Crystal & Space group & Functional & Volume [Å³/atom] \\
\hline
tetragonal Ti2MoAu & P4/mmm & OFR2 & 16 \\
tetragonal Rb2NaAsBr2Cl4 & I4/mmm & r²SCAN+rVV10 & 29 \\